First-principles data

formula  space group  case  theory  remark  surface energy per unit area [J/m²]
Zn3Au3Ca (0001)  P63/m, #176  8.4 Å thick film  PET-OMat-S (machine-learned potential)  -  0.68
orthorhombic KCNS (010)  -  16.4 Å thick film  vdW-DF-C09  doubtful: it includes the strain energy of another functional's geometry  0.37